DFT results

Crystal, Space group, Method, Remark, Energy of mixing from Cu2BrI and Cu2FI in the P3m1 structure [meV/atom]
Cu6Br2FI3, P31m, LAK, doubtful: it includes the strain energy of another functional's geometry, 2.239